Calculated properties

[r²SCAN] La7Ag (Fm-3m, no. 225): absorption of a small sphere in water (400 to 700 nm) = 14 μm²/μm³, absorption of a small sphere in water (700 to 1350 nm) = 2.6 μm²/μm³